polar o-Hf0.5Zr0.5O2 with 6.25% of the cations replaced by Ti, (111) film at 0% biaxial strain, one quasi-random Hf15Zr15Ti2O64 cell / r²SCAN+rVV10 / effective coordination number of Ti 5.9 / mean bond length of Ti 2.015 Å / effective coordination number of Hf 6.8 / mean bond length of Hf 2.130 Å / effective coordination number of Zr 6.7 / mean bond length of Zr 2.142 Å